{"compound": "a-SiO₂ (4.1 Si-CH₃/nm²)", "system": "surface Si atom (bonded to 2 O and C, and to I of the adsorbate; 1.8 Å below the adsorbate-free surface's top heavy atom) beside reacted HfI4 (split into HfI3 (on O) and I (on Si)), surface coverage 0.69 nm⁻²", "method": "PBEsol ΔSCF on r2SCAN+rVV10 geometries", "remark": "its lab check passed, but had no case like this; one small patch, and a learned potential made the glass; other products may be lower", "Si 2p3/2 binding energy (referenced to the vacuum level of the adsorbate-free surface, calibrated to one measured line) [eV]": 107.00, "Si 2p3/2 BE shift from the substrate signal [eV]": -0.83}
{"compound": "bare Si(100), with buckled dimers (p(2×2))", "system": "surface Si atom (bonded to 3 Si, and to F of the adsorbate; 0.4 Å below the adsorbate-free surface's top heavy atom) beside intact adsorbed TaF5, coverage 0.85 per nm²", "method": "HSE06 ΔSCF on r2SCAN+rVV10 geometries", "remark": "its lab check passed, but had no case like this; partly dissociated, with a bond stretched by over 18%", "Si 2p3/2 binding energy (referenced to the vacuum level of the adsorbate-free surface, calibrated to one measured line) [eV]": 105.42, "Si 2p3/2 BE shift from the substrate signal [eV]": 1.13}
{"compound": "surface-hydroxylated anatase TiO₂(001) (4.7 OH_t/nm²)", "system": "Si atom (bonded to N and 3 C) of intact adsorbed SiMe3(NMe2), surface coverage 0.78 nm⁻²", "method": "PBEsol ΔSCF on r2SCAN+rVV10 geometries", "remark": "its lab check passed, but had no case like this; the real surface's full reconstruction is left out; at best metastable, as a reacted form is lower", "Si 2p3/2 binding energy (referenced to the vacuum level of the adsorbate-free surface, calibrated to one measured line) [eV]": 105.86}
{"compound": "pristine C54 TiSi₂(001)", "system": "surface Si atom (bonded to 3 Si and 4 Ti, and to C of the adsorbate; 0.1 Å above the adsorbate-free surface's top heavy atom) beside intact adsorbed pyrrole, surface coverage 0.64 nm⁻²", "method": "PBEsol ΔSCF on r2SCAN+rVV10 geometries", "remark": "its lab check passed, but had no case like this; the thin slab distorts; the surface is metastable, as it has a lower form", "Si 2p3/2 binding energy (referenced to the Fermi level, calibrated to one measured line) [eV]": 99.46, "Si 2p3/2 BE shift from the substrate signal [eV]": 0.30}
{"compound": "pristine β-Si₃N₄(0001)", "system": "surface Si atom (bonded to 3 N, and to Cl of the adsorbate; 0.2 Å below the adsorbate-free surface's top heavy atom) beside the adsorbed product of the step HfCl3* → HfCl2* + Cl* (earlier: HfCl4 dissociates at its bond to Cl), surface coverage 0.67 nm⁻²", "method": "r2SCAN ΔSCF on r2SCAN+rVV10 geometries", "remark": "its lab check passed, but had no case like this; the surface is metastable, as it has a lower form; the product may have lower forms", "Si 2p3/2 binding energy (referenced to the vacuum level of the adsorbate-free surface, calibrated to one measured line) [eV]": 106.23, "Si 2p3/2 BE shift from the substrate signal [eV]": -0.58, "initial-state component of the Si 2p3/2 binding energy shift with respect to the substrate line [eV]": -0.63, "final-state contribution to the Si 2p3/2 core-level shift relative to the substrate peak [eV]": 0.05}
{"compound": "bare CoSi2(111), ending in a Si-Co-Si trilayer", "system": "surface Si atom (bonded to 3 Co and 3 Si, and to Cl of the adsorbate; level with the adsorbate-free surface's top heavy atom) beside reacted Si2Cl6 (split into Cl5Si2 (on Co) and Cl (on Co and Si)), coverage 0.91 per nm²", "method": "r2SCAN ΔSCF on r2SCAN+rVV10 geometries", "remark": "its lab check passed, but had no case like this; other products may be lower", "Si 2p3/2 binding energy (referenced to the Fermi level, calibrated to one measured line) [eV]": 99.61, "Si 2p3/2 BE shift from the substrate signal [eV]": 0.22, "initial-state component of the Si 2p3/2 binding energy shift with respect to the substrate line [eV]": 0.29, "final-state contribution to the Si 2p3/2 core-level shift relative to the substrate peak [eV]": -0.07}
{"compound": "bare (010) surface of NiSi (space group Pnma, b < a and b < c)", "system": "surface Si atom (bonded to 4 Ni and Si, and to F and Mo of the adsorbate; 0.1 Å above the adsorbate-free surface's top heavy atom) beside reacted MoF6 (split into F4Mo (on Ni and Si) and 2 × F (on Si)), surface coverage 0.89 nm⁻²", "method": "PBEsol ΔSCF on r2SCAN+rVV10 geometries", "remark": "its lab check passed, but had no case like this; the thin slab distorts; the surface is metastable, as it has a lower form; other products may be lower", "Si 2p3/2 binding energy (referenced to the Fermi level, calibrated to one measured line) [eV]": 100.06, "Si 2p3/2 BE shift from the substrate signal [eV]": 0.30}
{"compound": "amorphous InGaZnO₄ surface at a coverage of 6.9 OH per nm²", "system": "Si atom (in Cl5Si2; bonded to 3 Cl and Si) of the adsorbed product of the step O-H* + Si2Cl6 → O-Si(SiCl3)Cl2* + HCl (SiCl3 = trichlorosilyl), surface coverage 0.86 nm⁻²", "method": "r2SCAN ΔSCF on r2SCAN+rVV10 geometries", "remark": "its lab check passed, but had no case like this; one small patch, and a learned potential made the glass; the surface is metastable, as it has a lower form; the product may have lower forms", "Si 2p3/2 binding energy (referenced to the vacuum level of the adsorbate-free surface, calibrated to one measured line) [eV]": 107.91}